| Compound | Space group | System | Theory | Cell volume per atom [Å³ per atom] |
|---|---|---|---|---|
| monoclinic ordered InBr₀.₈I₀.₂ | C2/m | - | PBEsol | 35 |
| hexagonal WAu₅ | P-62m | -1.2% biaxial strain parallel to (0001) | PBEsol | 17 |